Calculated properties

Crystal & Space group & Theory & DOS within ~0.4 eV of E$_F$ [states/eV per atom] \\
\hline
Zr$_2$Nb$_3$CN$_4$ & #8 & DFT-r2SCAN & 0.336 \\